First-principles data

Compound; Method; Remark; Harmonic specific heat at 500 K [J/g·K]; Harmonic specific heat at 600 K [J/g·K]
a-SnO2–In2O3 (70.1 mol% SnO2, 29.9 mol% In2O3); r2SCAN+rVV10; a learned potential made the glass; 0.428; 0.441